Calculated properties

| Crystal | Theory | Remark | Density of the insulating layer [g/cm^3] | Electronic contribution to the insulator's dielectric constant |
|---|---|---|---|---|
| Al0.6La0.4O1.5/gallium nitride | r²SCAN | a learned potential made the glass | 4.47 | 3.27 |